We ran DFT-r2SCAN on K2GeI6O18 (space group R-3, #148) and found that its highest phonon frequency is 833 cm-1, its highest longitudinal phonon frequency at gamma is 833 cm-1, its mean phonon frequency is 338 cm-1, its Debye temperature of the mean phonon frequency is 649 K, its widest phonon gap is 110 cm-1 and its zero point energy is 62.9 meV/atom.

We ran r2SCAN+rVV10 and r2SCAN on Ga2CaTe4 (space group I422, #97) and found that its elastic constant (C11) is 40.8 GPa, its elastic constant (C12) is 28.8 GPa, its elastic constant (C13) is 16.8 GPa, its elastic constant (C33) is 85.0 GPa, its elastic constant (C44) is 21.0 GPa and its elastic constant (C66) is 21.1 GPa.